transition-state theory on r2SCAN+rVV10 (no better than guessing on published processes) gives the initial uptake of bis(cyclopentadienyl)ruthenium after the inhibitor butanal (100 Pa; a layer with a one-molecule gap in each cell wherever it stays) on clean Ru(0001) vs. amorphous SiO<sub>2</sub> with 4.1 OH/nm² (precursor pressure at the surface 10 Pa) (remark: this method missed its lab check on sticking probabilities; first steps on ideal surfaces, not a film's selectivity; one patch of a glass that a learned potential made; the slab has a lower form; this approach missed its lab check on selectivity; uptake on Ru(0001) may be too high) a log10 of the uptake selectivity for Ru(0001) over SiO<sub>2</sub> (ratio of rates) at 150 °C of 18.2, a log10 of the uptake selectivity for Ru(0001) over SiO<sub>2</sub> (ratio of rates) at 250 °C of 14.6 and a log10 of the uptake selectivity for Ru(0001) over SiO<sub>2</sub> (ratio of rates) at 350 °C of 12.2.